r2SCAN predicts that one O atom captured by the Al monovacancy in IrAl (Pm-3m) (O coordinated by 4 Al and 1 Ir, one Ir displaced from its lattice site onto the Al sublattice) (remark: not checked against measurements; the real crystal is probably full of vacancies, unlike this ideal one) has an interstitial O–vacancy binding energy without zero-point correction (positive = attractive) of 0.53 eV and an interstitial O–vacancy binding energy including zero-point energy (positive = attractive) of 0.56 eV.